DFT results

1. Fe3Ir (No. 194): r²SCAN formation energy 0.00 eV per atom